Y4AgZn intermetallic (P4/mmm, no. 123); HSE12s+SOC; calculated band gap 0.00 eV
lithium calcium arsenide LiCaAs (P-6m2, no. 187); GW (G0W0 from PBEsol); calculated band gap 0.77 eV
gallium aluminum arsenide Ga3Al5As8 (P3m1, no. 156); M08-HX; calculated band gap 4.02 eV
barium calcium phosphide BaCa2P2 (P-3m1, no. 164); PBE0; calculated band gap 2.85 eV
Li3PTeSe3 (Cm, no. 8); DFT-HSE06; calculated band gap 2.51 eV
Re3S3Se2Te (Cm, no. 8); DFT (LDA); calculated band gap 0.00 eV
TaPd intermetallic (P4/mmm, no. 123); optB88-vdW; calculated band gap 0.00 eV
Ga2BAs3 (Imm2), on the lattice of Ga2BP3; HISS; calculated band gap 1.39 eV
SbSeCl (C2/m, no. 12), ε_biax = +3% in the (100) plane, all other strains zero; HSE06+D3; calculated band gap 1.53 eV
Fr2CsI3Cl6 (C2/m, no. 12); DD-RSH-CAM; calculated band gap 4.82 eV
BaZrCo2 intermetallic (P4/mmm, no. 123); DFT-PBEsol; calculated band gap 0.00 eV
zirconium vanadium nitride Zr3VN2 (Amm2, no. 38); DFT-r2SCAN; calculated band gap 0.00 eV
CdSbP (C2, no. 5); GLLB-SC; calculated band gap 0.38 eV
Sn3SiO8 (C2/m, no. 12); DFT-HSE06; calculated band gap 3.25 eV
ZrSi2-type HfGe2, [001] axis strained uniaxially by -1%; mTASK; calculated band gap 0.00 eV; vs measured: unstrained HfGe2 (Cmcm): band gap = 0 eV (a metal, no gap)
inverse Heusler Mn2RuSn (F-43m), -1.5% biaxial strain in the (111) plane, other dimensions held; HISS; calculated band gap 0.00 eV
In4As2NP (Cm, no. 8), [001] axis strained by +3%, remaining dimensions unchanged; DFT-PBEsol; calculated band gap 0.00 eV
CaZrP2O8 (C2/m, no. 12); DFT-HSE06; calculated band gap 5.50 eV
BaMg2P2O8 (R-3); GW (G0W0 from HSE06); calculated band gap 8.82 eV
Ta2RhNiCu2Al2 (P-4m2, no. 115), with the lattice vectors of Hf2RhNiCu2Al2; DFT-HSE06; calculated band gap 0.00 eV
Ca4AuCu intermetallic (I422, no. 97), (001) plane strained biaxially by -1%; DFT-HSE06; calculated band gap 0.00 eV
Na2HgSiSe4 (I-42m); DFT-HSE06; calculated band gap 2.29 eV
nickel copper telluride NiCuTe (F-43m, no. 216), (001) plane strained biaxially by -3%; HISS+SOC; calculated band gap 0.00 eV
NaIn3Sb2Te2 (P-4m2, no. 115); DFT-HSE06; calculated band gap 0.80 eV
Ta2P2TeSe (C2, no. 5); SG4; calculated band gap 0.00 eV
gadolinium oxide Gd2O3 (R-3c, no. 167); DFT-PBEsol; calculated band gap 3.13 eV; vs measured: Gd2O3 (Ia-3): band gap = 5.6 eV
MgCd3SeTe3 (R3m, no. 160); PBE0; calculated band gap 2.32 eV
Ba2Sr2As2O (I4/mmm), on the lattice of Ba2Ca2As2O; DFT-HSE06; calculated band gap 0.93 eV
Ni5SiAs (P4/mmm), +0.5% uniaxial strain along [001]; DFT-HSE06; calculated band gap 0.00 eV
Pd3In intermetallic (Pm-3m, no. 221), (111) plane strained biaxially by -1.5%; DFT-HSE06; calculated band gap 0.00 eV
strontium calcium titanium fluoride SrCaTi2F10 (C2, no. 5); DFT-HSE06; calculated band gap 3.26 eV
TaHfW4Mo2 (P-4m2); DFT-HSE06; calculated band gap 0.00 eV